DFT results

HgZn7S6Se2 (P3m1, #156) was studied in r2SCAN, where its energy of formation equals -0.83 eV per atom.